First-principles data

Formula  Symmetry  System  Functional  Remark  Substitution energy [eV]
RbCu2Br3  Cmcm  Se atom occupying a Br lattice site (4-fold site), 1 in 12  PET-OMat-S (machine-learned potential)  -  0.66
ordered CdS0.2Te0.8  Cm  Se atom occupying a Te lattice site (site 4 of 4), 1 in 12  PBEsol  -  -0.34
Y2HfIr3  P4/mmm  Ag atom occupying an Ir lattice site (12-fold site), 1 in 27  r²SCAN  -  1.17
monoclinic As2Se3  P21/c  Ga substituting for As (site 1 of 2), 1 in 16  r²SCAN+D3(BJ)  -  -0.41
La3Ru2Zn9  C2/m  Sr atom occupying a La lattice site (17-fold site), 1 in 6  HSE06  -  1.03
LiNbO3-type zinc metatitanate  -  Cr atom occupying a Ti lattice site, 1 in 8  r²SCAN+rVV10  -  4.03
Ta2Co  I4/mcm  Zr atom occupying a Ta lattice site, 1 in 16  rev-vdW-DF2  doubtful: it includes the strain energy of another functional's geometry  0.23
PdAl  P213  Ru atom occupying a Pd lattice site, 1 in 16  r²SCAN+SOC  -  0.92
ZrPd6Bi  P4/mmm  Sb atom occupying a Bi lattice site, 1 in 4  vdW-DF2  doubtful: it includes the strain energy of another functional's geometry  -0.29
TiS2 (titanium disulphide)  I41/amd  Se atom occupying a S lattice site, 1 in 32  r²SCAN-L  doubtful: it includes the strain energy of another functional's geometry  0.39
Sc5In2N7  C2/m  Mg atom occupying a Sc lattice site (site 1 of 3), 1 in 10  r²SCAN  -  3.48
Mo3Al2C  P4132  Ag substituting for Mo, 1 in 12  PBEsol  -  1.77
Ni2CuIn2  P-3m1  Mn atom occupying a Cu lattice site, 1 in 6  PBEsol  -  0.03
Zr2TiSnTe8  P2/m  As substituting for Te (next to 1 Sn, 1 Ti and 1 Zr), 1 in 16  PET-OMat-S (machine-learned potential)  doubtful: it includes the strain energy of another functional's geometry  0.91
RuNi7  Fm-3m  Mn atom occupying a Ru lattice site, 1 in 4  r²SCAN  -  -1.33
TaCoAl5  P4/mmm  Cu atom occupying a Co lattice site, 1 in 4  vdW-DF-cx  doubtful: it includes the strain energy of another functional's geometry  1.37